Calculated properties

hexafluoroacetylacetone (enol) adsorbed on amorphous HfO2 with 6.7 OH per nm², undissociated, 0.84 molecules/nm² | r2SCAN+rVV10 (remark: one small patch, and a learned potential made the glass; at best metastable, as a reacted form is lower in r2SCAN+rVV10; a bond of the surface opens) | Q_Bader(adsorbate), net: -0.29 e | change in vacuum level on adsorption: 0.16 eV
process SiClBrI(g) + e⁻ → SiClI(g) + Br⁺(g) + 2e⁻ | r2SCAN-D4//ωB97X-D3(BJ) (remark: not checked against measurements) | thermochemical threshold at 0 K: 14.34 eV
electron-induced dipolar dissociation of gaseous RuClBr3 into Cl⁻ and RuBr3⁺ | PBE0-D3(BJ)//ωB97X-D3(BJ) (remark: not checked against measurements; a ground state's spin is unsure) | thermochemical threshold at 0 K: 8.07 eV
wurtzite AlN (P6_3mc), complex of B substituting for Al and an Al-site vacancy (B_Al–V_Al), charge -2, spin 1/2, about C1 symmetry, nucleus: N with 4 Al at 1.88 to 1.90 Å, 2.91 Å from the atom with the most spin | r2SCAN on HSE06 geometries | ¹⁴N nuclear quadrupole coupling constant: -0.07 MHz | site spin magnetisation (Voronoi-cell integration): 0.024 electrons
L12 Al3Sc, Sb substituting for Sc (Sb_Sc) | PBEsol (remark: not checked against measurements) | formation energy relative to the unstrained crystal at -1.5% hydrostatic volume strain: 97 meV | formation energy relative to the unstrained crystal at +1.5% hydrostatic volume strain: -95 meV | strain-induced change in formation energy, (001) biaxial strain of -2%: 176 meV | strain-induced change in formation energy, (001) biaxial strain of +2%: -220 meV | change in defect formation energy at -1% strain under uniaxial stress along [100]: 37 meV | change in defect formation energy at +1% strain under uniaxial stress along [100]: -45 meV
CoSi (P213), free-standing 1.1 nm thick (100) film, 20 atomic layers, both faces Co/Si-terminated and cut 0.87 Å above the next Co/Si layer | RPBE on rescaled r2SCAN geometries (remark: functionals differ widely on its moments) | DOS at E_F: 0.602 states/(eV atom)
neutral Kr atom interacting with a neutral Tc atom in vacuum, lowest potential curve found, separated-atom asymptote set to zero | scalar-relativistic Hartree-Fock (remark: not checked against measurements) | interatomic potential at 0.7 Å: 758.0 eV | interatomic potential at 0.8 Å: 477.4 eV | interatomic potential at 0.9 Å: 307.2 eV | interatomic potential at 1 Å: 199.7 eV | interatomic potential at 1.1 Å: 130.6 eV | interatomic potential at 1.2 Å: 87.46 eV
KAu4In6 (P-6m2), r2SCAN-relaxed structure | LAK | ballistic conductance per unit area across the (0001) plane: 0.481 ×10¹⁵ S/m² | ballistic conductance per unit area across the (10-10) plane: 0.359 ×10¹⁵ S/m² | ballistic conductance per unit area across the (11-20) plane: 0.365 ×10¹⁵ S/m² | ballistic conductance per unit area across the (10-11) plane: 0.462 ×10¹⁵ S/m²